hydroxylated monoclinic HfO2(-111) surface (2.3 terminal OH/nm², 2.3 bridging OH/nm²), C atom (in C11H19O2; bonded to H and 2 C) of reacted 2,2,6,6-tetramethyl-3,5-heptanedione (enol) (split into C11H19O2 (on Hf) and H (on O)), adsorbed at a surface density of 0.57 × 10¹⁴ per cm² | HSE06 ΔSCF on r2SCAN+rVV10 geometries (remark: its lab check passed, but had no case like this; other products may be lower) | C 1s binding energy (referenced to the vacuum level of the adsorbate-free surface, calibrated to one measured line) 289.30 eV
amorphous Al2O3 with 7.2 OH per nm², C atom (bonded to 3 H and N; one of 4 alike) of intact adsorbed Hf(NEtMe)4, coverage 0.45 per nm² | PBEsol ΔSCF on r2SCAN+rVV10 geometries (remark: its lab check passed, but had no case like this; one small patch, and a learned potential made the glass; the surface is metastable, as it has a lower form; at best metastable, as a reacted form is lower) | C 1s binding energy (referenced to the vacuum level of the adsorbate-free surface, calibrated to one measured line) 290.54 eV
(101) surface of α-cristobalite SiO2 with a single-silanol density of 4.9 nm⁻², C atom (bonded to 2 H, O and C; one of 3 alike) of intact adsorbed Al(OEt)3, adsorbed at a surface density of 0.61 × 10¹⁴ per cm² | PBEsol ΔSCF on r2SCAN+rVV10 geometries (remark: its lab check passed, but had no case like this) | C 1s binding energy (referenced to the vacuum level of the adsorbate-free surface, calibrated to one measured line) 291.67 eV
bare Ge(100), with buckled dimers (p(2×2)), C atom (in C2H5; bonded to 3 H and C) of reacted GaEt3 (split into C4H10Ga (on Ge) and C2H5 (on Ge)), coverage 0.78 per nm² | HSE06 ΔSCF on r2SCAN+rVV10 geometries (remark: its lab check passed, but had no case like this; other products may be lower) | C 1s binding energy (referenced to the vacuum level of the adsorbate-free surface, calibrated to one measured line) 289.36 eV
hydroxylated monoclinic ZrO2(-111), with 4.5 bridging OH per nm², C atom (in C6H16HfN2; bonded to 2 H, N and C; one of 2 alike) of the adsorbed product of the step O-H* + O-Hf(NEtMe)3* → (O)2Hf(NEtMe)2* + HNEtMe (earlier: Hf(NEtMe)4 binds at O-H and loses NEtMe as HNEtMe), coverage 0.75 per nm² | HSE06 ΔSCF on r2SCAN+rVV10 geometries (remark: its lab check passed, but had no case like this; the product may have lower forms) | C 1s binding energy (referenced to the vacuum level of the adsorbate-free surface, calibrated to one measured line) 290.05 eV